Crystal; Symmetry; Case; Method; Remark; Result
rocksalt SnTe; -; rhodium substitutional on tin (Rh_Sn), 1 in 16; LMBJ; doubtful; net spin moment of the cell 1 μB
trigonal Al3MnSc3Si2; No. 157; tin substitutional on silicon (Sn_Si), 1 in 6; HSE; "not the ground state; doubtful"; substitution energy 0.77 eV
rhombohedral Al2PtCa; No. 160; hafnium substitutional on calcium (Hf_Ca), 1 in 8; vdW-DF3-opt2; -; density of states within about 0.4 eV of the Fermi level 0.435 states/eV per atom
rhombohedral Au4MgCa2Sr; No. 166; -; HSE; -; density of states within about 0.4 eV of the Fermi level 0.443 states/eV per atom
SnSi5C3Ge3; Pmm2; neutral Sn-on-Si antisite (site 4 of 5), 48-atom cell, from the pure elements; DFT-LDA; doubtful: it includes the strain energy of another functional's geometry; formation energy 0.46 eV
monoclinic MoTi5C6; No. 12; -; PET-OMat-S (machine-learned potential); -; "shear modulus (Hill average) 179.1 GPa; Young's modulus (Hill average) 438.6 GPa; Poisson's ratio (Hill average) 0.225; longitudinal speed of sound in a polycrystal 9.537 km/s; transverse speed of sound in a polycrystal 5.684 km/s; elastic Debye temperature 864.6 K"
TaIr; P4/mmm; (110) surface, 4.0 Å film; r²SCAN; -; work function 4.40 eV
Ta2WB2; -; (100) film, about 12 Å thick (on the ordered crystal's own axes); TM; -; density of states within about 0.2 eV of the Fermi level 0.455 states/eV per atom